[WC] Ni4PtRuSi6 (space group I-42m) (remark: doubtful: it includes the strain energy of another functional's geometry): energy of mixing ΔE_mix (reference states: PtNi2Si3 and RuNi2Si3, both in space group P-4m2) = -3.730 meV per atom